First-principles data

| compound | symmetry | case | theory | remark | E$_{vac}$ − E$_{CBM}$ [eV] |
|---|---|---|---|---|---|
| AgZnGaSe$_3$ | Cm, No. 8 | (010) surface, 6.0 Å slab | N12-SX | doubtful: this k-mesh is coarse for a metal | 3.55 |
| RbSb | P2$_1$2$_1$2$_1$, No. 19 | (001) surface, 12.7 Å slab | r2SCAN+rVV10 | - | 1.21 |
| PdF$_3$ | P321, No. 150 | (10$\bar{1}$0) surface, 6.3 Å slab | DFT (LDA) | - | 8.05 |
| HgZn$_4$Te$_5$ | Imm2, No. 44 | (100) surface, 8.7 Å slab | hybrid DFT (HSE06) | - | 3.39 |
| CoTeBr | C2/m, No. 12 | 2D form, 2-layer | rVV10 | - | 4.68 |
| SnGe$_4$SSe$_4$ | R3m, No. 160 | (11$\bar{2}$0) surface, 3.9 Å slab | HLE16 | - | 4.39 |
| BaMgBiF | P4/nmm | (100) surface, 13.9 Å film | r2SCAN+D3(BJ)-ATM | - | 2.13 |
| ScHfTaO$_6$ | P4$_2$nm, No. 102 | (100) surface, 4.8 Å slab | DFT (r2SCAN) | - | 3.52 |